At the r2SCAN level, Zr2Si (I4/mcm) shows a ρλ along the c-axis of 12.02 10⁻¹⁶ Ω m².
According to r2SCAN, VNb2CN2 (#187) has a ρλ along the c-axis of 69.40 10⁻¹⁶ Ω m², an isotropic Poisson ratio (VRH) of 0.244, a longitudinal sound velocity vl (polycrystalline) of 8.730 km/s, an aggregate shear-wave velocity VS of 5.076 km/s and a θD^el of 770.0 K.
At the r2SCAN level, Ti2Cd (#139) (+0.8% biaxial strain in the (001) plane) shows a ρλ along the c-axis of 31.52 10⁻¹⁶ Ω m², a total energy per atom referenced to zero strain of 1.273 meV per atom and a mean in-plane stress σ∥ (positive = tensile) of 1.430 GPa.
At the r2SCAN level, β-cobalt monoaluminide (+2% uniaxial strain along [001], other dimensions held) shows a ρλ along the c-axis of 16.95 10⁻¹⁶ Ω m², a total energy per atom referenced to zero strain of 4.654 meV per atom and a uniaxial stress σ (positive in tension) of 6.110 GPa.
At the PBEsol level, Ta2NbN3 (#174) shows a ρλ along the c-axis of 35.74 10⁻¹⁶ Ω m², an isotropic Poisson ratio (VRH) of 0.252, a longitudinal sound velocity vl (polycrystalline) of 6.825 km/s, an aggregate shear-wave velocity VS of 3.930 km/s and a θD^el of 580.0 K.
At the PBEsol level, φ-AgIn2 (#140) (-0.5% biaxial strain in the (001) plane) shows a ρλ along the c-axis of 9.808 10⁻¹⁶ Ω m² and a mean in-plane stress σ∥ (positive = tensile) of -0.687 GPa.
According to PBEsol, IrAgCu2 (#123) has a ρλ along the c-axis of 7.782 10⁻¹⁶ Ω m².
At the r2SCAN level, HfZrC2 (P4/mmm) (1 + 1 superlattice) shows a ρλ along the c-axis of 29.44 10⁻¹⁶ Ω m².